Simulation summary

DFT-HSE06 run on BaAg2O2 (I41/amd) finished: median ħω of optical transitions = 6.665 eV
DFT-r2SCAN run on ZrCoGe (001) (Pnma), thickness t = 10.7 Å finished: density of electronic states g(E) within roughly 0.2 eV on either side of the Fermi level = 0.845 states/eV per atom
HSE12s run on MgZrPtAg (110) (F-43m), thickness t = 7.0 Å finished: WF = 3.9 eV
DFT-PBEsol run on SrAu2In (P63/mmc) finished: density of electronic states g(E) within roughly 0.4 eV on either side of the Fermi level = 0.461 states/eV per atom